* Heusler Cu2HfAl (space group Fm-3m), averaged over orientations, single crystal with fully diffuse surfaces: RPBE + a Boltzmann size-effect model (remark: not checked against measurements; its bulk resistivity comes from a calculation that missed its lab check) resistivity of a 5 nm wide square wire at 295 K 37.6 uOhm cm, resistivity of a 10 nm wide square wire at 295 K 25.1 uOhm cm, resistivity of a 20 nm wide square wire at 295 K 19.0 uOhm cm, resistivity of a 50 nm wide square wire at 295 K 15.5 uOhm cm
* SiO₂(101) (α-cristobalite, 4.9 single silanols/nm²), band of the umbrella of CH3 bonded to C (6 modes per cell) at the reacting site after the step O-H* + Mo(NtBu)2(NMe2)2 → O-Mo(NtBu)2(NMe2)* + HNMe2, computational cell 1.6 nm² in area: rev-vdW-DF2 (remark: not checked against measurements; the product may have lower forms) IIR per cell (E ⊥ surface) 12 km/mol
* gaseous Nb(NMe2)5, name: pentakis(dimethylamido)niobium: binary-encounter-Bethe (BEB) theory on Hartree-Fock orbitals with an ωB97M-V threshold (remark: not checked against measurements; Hartree-Fock's electronic state may differ from DFT's) electron-impact TICS at 8 eV 0.469 Å², electron-impact TICS at 10 eV 1.62 Å², electron-impact TICS at 12 eV 3.29 Å², electron-impact TICS at 15 eV 6.82 Å², electron-impact TICS at 20 eV 15.8 Å², electron-impact TICS at 30 eV 29.7 Å²
* single Ta atom on Se-deficient freestanding monolayer GaSe, one Se atom removed from the top surface: HSE06+rVV10 on r2SCAN+rVV10 geometries (remark: not checked against measurements; the atom pulls one of the sheet's from its place; a trap on the path costs more to leave; from below, a trap on the path costs more to leave; leaving the opening costs more) penetration barrier from above, relative to the landing site 0.63 eV, Eb(bottom→top) through the sheet, referenced to the landing site 0.86 eV
* gas-phase silylation reaction TiCl₄ + SiHCl₃ → Ti(SiCl₃)Cl₃ + HCl: transition-state theory with Eckart tunneling on ωB97M-V//ωB97X-D3(BJ) (remark: not checked against measurements) log10 rate constant (cm3 molecule-1 s-1, 100 °C, high-P limit) -42.9, log10 rate constant (cm3 molecule-1 s-1, 200 °C, high-P limit) -36.8, log10 rate constant (cm3 molecule-1 s-1, 300 °C, high-P limit) -32.8, log10 rate constant (cm3 molecule-1 s-1, 400 °C, high-P limit) -29.9
* L12 VRh₃, structure optimized with r2SCAN: r2SCAN + SOC + Boltzmann transport with a constant relaxation time (remark: the same calculation in r2SCAN missed its lab check on Hall coefficients for a constant mean free path) 295 K ordinary Hall coeff. (low field, − for electrons, + for holes) 3.07 ×10⁻¹⁰ m³/C
* interstitial Ga in amorphous Si₃N₄, charge state 0, ground-state site in each structural model, averaged over models: PBEsol on r2SCAN geometries (remark: not checked against measurements; a learned potential made the glass; the guest binds to a flaw of the glass in some cells; charge or spin leaves the guest in some cells) solution energy with bulk gallium as the reference state 1.49 eV, solution energy relative to a free Ga atom -1.57 eV
* CHC* dissociation into CH* and C* on Pt(111): rev-vdW-DF2 (remark: this method missed its lab check) activation energy from the adsorbed reactant 0.67 eV
* dissociative electron ionisation of an isolated C₂HF molecule giving neutral C₂H, F⁺ and 2 outgoing electrons, parent molecule: fluoroacetylene: PBE0-D3(BJ)//ωB97X-D3(BJ) thermochemical onset at 0 K 23.08 eV
* AlN(101̄0) with 1 ML NH₂ atop surface Al and 1 ML H atop surface N (one per site), band of the antisymmetric deformation of CH3 bonded to Si (6 modes per cell) at the reacting site after the step N-H* + SiMe3(NMe2) → N-SiMe3* + HNMe2, computational cell 0.9 nm² in area: PBEsol (remark: not checked against measurements; the product may have lower forms; rough, from few k-points) IR intensity per cell summed over both in-plane directions 27 km/mol
* Ca/Nb co-substituted Pca2₁ Hf₀.₅Zr₀.₅O₂ (Ca on 6.25% of cation sites, Nb on 12.5% of cation sites), no applied stress, Hf₁₃Zr₁₃Nb₄Ca₂O₆₄ quasirandom supercell (one configuration), homogeneous reversal via polar-spacer layer interchange: r2SCAN+rVV10 (remark: this method missed its lab check; real films switch at far lower fields) forward intrinsic coercive field (maximum-slope estimate from the switching path) 9.9 MV/cm, Ec (intrinsic, max. path slope, backward) 9.9 MV/cm
* pristine (1̄11) facet of m-HfO₂, one impact of a neutral 35 eV Ar atom, incident along the normal, aimed at a point 0.1 Å from the highest atom, which is O, on a line that passes 0.10 Å from O at the top and 1.82 Å from Hf 0.9 Å below the top, slab at 0 K, depths below the host's highest atom, negative above it: r2SCAN molecular dynamics (remark: one trajectory, not a mean) slab kinetic energy at 57.4 fs 20.95 eV, slab kinetic energy at 98 fs 11.61 eV, slab kinetic energy at 137.3 fs 13.15 eV, slab kinetic energy at 171 fs 12.93 eV, slab kinetic energy at 205.6 fs 13.84 eV, slab kinetic energy at 247.2 fs 15.36 eV
* amorphous TiO2 with 4.1 OH per nm², reaction Ru(PhEt)(Et-chd) → Ru(PhEt)* + Et-chd (Ru(PhEt)(Et-chd) = (1-ethyl-1,4-cyclohexadiene)(ethylbenzene)ruthenium), 1.46 nm² cell: r2SCAN+rVV10 (remark: its electronic state is in doubt; may be too low, as electrons probably enter the slab's coarsely sampled conduction band; one patch of a glass that a learned potential made) lower bound on ν_imag of the transition state 47 1/cm
* bare Rh(111) surface, Cl atom (bonded to 3 Rh of the surface) of adsorbed atomic Cl, coverage = 1.01/nm2: r2SCAN+rVV10 length of the shortest bond from chlorine to surface rhodium 2.41 Å, d_max(Cl–Rh_surf) 2.42 Å, Δz above the uppermost heavy atom of the adsorbate-free surface 1.9 Å
* bare Mo(110) surface, surface Mo atom (bonded to H and 10 Mo; level with the adsorbate-free surface's top heavy atom; one of 4 alike) beside reacted SiH2I2 (split into Si (on Mo), 2 × H (on Mo) and 2 × I (on Mo)), coverage = 0.89/nm2: RPBE ΔSCF on r2SCAN+rVV10 geometries (remark: its lab check passed, but had no case like this; other products may be lower) Mo 3d5/2 binding energy (referenced to the Fermi level, calibrated to one measured line) 227.73 eV, ΔBE(Mo 3d5/2) vs. the substrate peak -0.17 eV
* zinc-blende AlAs (space group F-43m), La on Al's site, neutral: r2SCAN La–As distance to the 4 nearest As neighbors 2.84 Å, force constant k of the La–As stretch (4 nearest As atoms) 6.5 eV/Å²